## K4AuI2Cl [P2/m]
DFT (PBEsol) results
remark: without LO-TO splitting
highest phonon wavenumber at q = 0 (without LO–TO splitting): 139 cm^-1

## ordered Ba0.5Sr0.5Cu [P4/mmm]
PET-MAD-S 1.6 (machine-learned potential) results
remark: without LO-TO splitting
highest phonon wavenumber at q = 0 (without LO–TO splitting): 125 cm^-1